MnNi2S6 (C2/m) was studied in r2SCAN+rVV10, where its computed band gap equals 0.00 eV.

Within GGA-PBEsol, the (100) surface of KNa2CrO4 (I-42m) (11.5 Å film) is found to have a surface energy of 0.45 J/m².

A (11-20)-oriented slab of PtAg3 (around 8 Å thick, {110} surface in the parent cubic setting, substitutional Mg on the outermost Ag sites) was studied in HSE06, where its computed band gap equals 0.00 eV.

Within r²SCAN, the (11-20) surface of MgZnIn (P-6m2) (t_film = 11.6 Å) is found to have a surface energy of 0.65 J/m².

Within r²SCAN, WTa4Nb2 (Cm) is found to have a volume of 17.7 Å³ per atom.

The (110) surface of PtCu4 (I4/mmm) (t_film = 7.7 Å) was studied in r2SCAN+SOC (remark: doubtful: it includes the strain energy of another functional's geometry), where its surface energy equals 1.82 J/m².

Within HSE06, the (001) surface of TiCuSb (I4/mmm) (13.4 Å film) (remark: doubtful: it includes the strain energy of another functional's geometry) is found to have a surface energy of 0.88 J/m².

Within GGA-PBEsol, the (10-10) surface of CoAl3 (P-3m1) (t_film = 14.6 Å) is found to have a density of states within about 0.2 eV of the Fermi level of 0.593 states/eV per atom, a spin polarisation near the Fermi level of -7.37 % and a largest spin moment on one atom of 0.647 μB.

Within HSEsol, LaY3Lu4O12 (Pm) is found to have a computed band gap of 6.16 eV.

Sb substituting for Te in CsAcTe2 (R-3m) (7.14% Sb) was studied in HSE06 (remark: doubtful: the cells may be in different spin or electronic states, so their differences needn't come from the stated change), where its computed widest gap near the Fermi level equals 1.236 eV and its computed gap between filled and empty levels equals 0.770 eV.

Re incorporated on the Al sublattice in 211 MAX phase Nb2AlC (1 out of 8) was studied in HSE06, where its density of states within about 0.4 eV of the Fermi level equals 0.346 states/eV per atom.

Within GGA-PBEsol, Sc4HfZr3Ir4Co4 (P-43m) is found to have a magnetic moment of 0.22 μB per atom.

Bi substituting for S in chalcopyrite AgAlS2 (I-42d) (1 in 16) was studied in r²SCAN, where its net spin moment of the cell equals 1 μB and its largest spin moment on one atom equals 0.256 μB.

Ni incorporated on the As sublattice (site 1 of 3) in ordered MoAs0.75P0.25 (Pm) (1 out of 12) was studied in HSE06, where its density of states within about 0.4 eV of the Fermi level equals 0.413 states/eV per atom.

Within PET-OMAD-S (machine-learned potential), the (101) surface of Ag3Te2 (P-421m) (t_film = 8.3 Å) (remark: doubtful) is found to have a surface energy of 0.25 J/m².

Within LDA, the (10-10) surface of SrPtZn (P-62m) (t_film = 6.3 Å) is found to have a density of states within about 0.2 eV of the Fermi level of 0.332 states/eV per atom.